Calculated properties

| Compound | Symmetry | Case | Functional | Remark | Result | experiment |
|---|---|---|---|---|---|---|
| monoclinic AgGaSe2O8 | C2/m | uniaxial [001] strain of +3.6%, laterally clamped | LDA | doubtful | hole effective mass mh* harmonically averaged over directions 3.342 m₀ | - |
| H6VO3F3 | R3m | - | v2-sregTM | - | hole effective mass mh* harmonically averaged over directions 5.816 m₀; maximum local spin moment 1.824 μ_B | - |
| Cs2La2TeSe3 | P3m1 | - | optPBE-vdW | - | hole effective mass mh* harmonically averaged over directions 0.788 m₀; Hill-averaged shear modulus GH 16.60 GPa; Young's modulus (Voigt–Reuss–Hill average) 42.09 GPa; c11 52.03 GPa; c12 20.19 GPa | - |
| Pb5S2SeTe2 | I4mm | +2.4% biaxial strain in the (110) plane, other dimensions held | BLYP | - | hole effective mass mh* harmonically averaged over directions 0.391 m₀ | - |
| monoclinic Rb2SnCl4 | C2/m | - | GGA-PBEsol | - | hole effective mass mh* harmonically averaged over directions 1.842 m₀ | - |
| triclinic C10H14O4Pt | P-1 | under an applied pressure of 3 GPa | r2SCAN+rVV10 | - | hole effective mass mh* harmonically averaged over directions 1.467 m₀ | - |
| cubic Ca6HfS8 | Fm-3m | uniaxial strain ε = -3% along [111] | WC | - | hole effective mass mh* harmonically averaged over directions 0.593 m₀ | - |
| triclinic C14H8Fe2N6O4S4 | P-1 | under an applied pressure of 2 GPa | rVV10 | - | hole effective mass mh* harmonically averaged over directions 2.432 m₀; maximum local spin moment 1.016 μ_B | - |
| rhombohedral MgCd2Zn4Te7 | R3m | +1.5% (0001) biaxial strain, out-of-plane dimension fixed | r²SCAN | - | hole effective mass mh* harmonically averaged over directions 0.302 m₀; E_strained − E_unstrained 4.067 meV per atom; mean in-plane stress σ∥ (positive = tensile) 1.450 GPa | - |
| Ga2AlP3 | Cm | - | mBJ | - | hole effective mass mh* harmonically averaged over directions 0.390 m₀ | - |
| monoclinic InGa5Te3Se3 | Cm | +0.5% biaxial strain parallel to (001) | rev-vdW-DF2 | - | hole effective mass mh* harmonically averaged over directions 0.285 m₀ | - |
| Pb4GeTe5 | I4 | - | r²SCAN | doubtful | hole effective mass mh* harmonically averaged over directions 0.191 m₀ | - |
| orthorhombic Ga3N2P | Cmc2_1 | - | mBJ | - | hole effective mass mh* harmonically averaged over directions 0.529 m₀ | - |
| LaYO3 | R-3 | +1.5% biaxial strain in the (11-20) plane, other dimensions held | GGA-PBEsol | doubtful | hole effective mass mh* harmonically averaged over directions 1.517 m₀ | - |
| rhombohedral NaYPo2 | R-3m | - | LDA (VWN) | - | hole effective mass mh* harmonically averaged over directions 0.207 m₀ | - |
| monoclinic HgMg2Zn2SeTe4 | Cm | - | GGA-PBEsol | doubtful: the gap is so narrow that the bands may be inverted | hole effective mass mh* harmonically averaged over directions 0.154 m₀ | - |
| C14H6Mn2O6 | P-1 | at 1.5 GPa | HSE06+D3 | doubtful | hole effective mass mh* harmonically averaged over directions 7.015 m₀ | - |
| orthorhombic Sr4As2ClBr | Imma | - | r²SCAN | - | hole effective mass mh* harmonically averaged over directions 0.399 m₀; relative energy taking the P2/m atomic ordering with 46% unlike-species pairs as zero 43.47 meV per atom | - |
| Cu2O | Pn-3m | +4.5% shear strain between [110] and [001] | BEEF-vdW | - | hole effective mass mh* harmonically averaged over directions 0.598 m₀; E_strained − E_unstrained 0.863 meV per atom; shear component of the stress tensor 0.459 GPa | unstrained Cu2O (Pn-3m): hole mass = 0.61 m_e |
| hexagonal CaZnOTe | P6_3mc | - | TM | - | hole effective mass mh* harmonically averaged over directions 0.325 m₀ | - |
| Mg3TeSe2 | Immm | -1% biaxial strain in the (010) plane | OFR2 | - | hole effective mass mh* harmonically averaged over directions 0.470 m₀; E_strained − E_unstrained 1.955 meV per atom; mean in-plane stress σ∥ (positive = tensile) -1.461 GPa | - |
| triclinic Zn6S2Te3Se | P1 | under an applied pressure of 2 GPa | GGA-PBEsol | - | hole effective mass mh* harmonically averaged over directions 0.267 m₀ | - |
| monoclinic InSeS | P2_1/c | - | TASK | - | hole effective mass mh* harmonically averaged over directions 0.995 m₀ | - |
| tetragonal CuZnHgBTe4 | I-4 | - | r²SCAN | - | hole effective mass mh* harmonically averaged over directions 0.169 m₀ | - |
| Ba4Zr3O10 | I4/mmm | at 12 GPa | GAM | doubtful | hole effective mass mh* harmonically averaged over directions 1.637 m₀ | - |
| tetragonal Cs5AuO2Se | P4/mmm | in the Cs5AuO2Te lattice | r²SCAN | doubtful | hole effective mass mh* harmonically averaged over directions 1.978 m₀ | - |
| cubic Rb2PdH6 | Fm-3m | -0.5% biaxial strain parallel to (001) | mBJ | doubtful | hole effective mass mh* harmonically averaged over directions 4.342 m₀ | - |
| tetragonal MgC2 | P4_2/mnm | - | vdW-DF-C09 | - | hole effective mass mh* harmonically averaged over directions 1.384 m₀ | - |
| Li4Ta3NbO12 | Im-3m | - | GGA-PBEsol | doubtful | hole effective mass mh* harmonically averaged over directions 1.626 m₀ | - |
| triclinic GaSe2 | P1 | uniaxial [100] strain of +2.4%, laterally clamped | TASK | - | hole effective mass mh* harmonically averaged over directions 0.968 m₀ | - |
| monoclinic La2ScInO6 | P2_1/c | under an applied pressure of 9 GPa | HSE06 | doubtful | hole effective mass mh* harmonically averaged over directions 1.161 m₀ | - |
| orthorhombic Mg2PtO4 | Cmmm | - | r²SCAN | - | hole effective mass mh* harmonically averaged over directions 1.630 m₀; Hill-averaged shear modulus GH 74.00 GPa; Young's modulus (Voigt–Reuss–Hill average) 184.9 GPa; isotropic Poisson ratio (VRH) 0.249; vL (polycrystal) 5.785 km s⁻¹ | - |